DFT results

PET-OMat-S (machine-learned potential) gives AlGa$_4$P$_5$ (I$\bar{4}$m2) a heat of formation of -0.5 eV/atom.
BEEF-vdW predicts that PtRu$_4$V$_5$ (P4/mmm) has a density of states N(E) averaged over approximately E$_F$ ± 0.2 eV of 1.423 states/eV per atom, a spin polarisation in the vicinity of the Fermi level of 43.95 % and a highest spin magnetic moment among all atomic sites of 1.121 Bohr magnetons.
MACE-MPA-0 (machine-learned potential) gives Ba$_4$PBiO (I4mm) a single-crystal elastic constant C44 of 12.35 GPa, a Poisson's ratio from the Hill-averaged bulk and shear moduli of 0.295, a longitudinal sound speed in the polycrystalline material of 3.200 km s⁻¹, a transverse acoustic velocity v$_T$ in polycrystalline form of 1.726 km s⁻¹ and a Debye temperature (elastic) of 174.4 K.
MACE-MPA-0 (machine-learned potential) predicts that SnIn$_5$AsP$_2$Te (P1) has a lowest optical phonon frequency at Γ (imaginary shown as negative) of 52.37 cm^-1.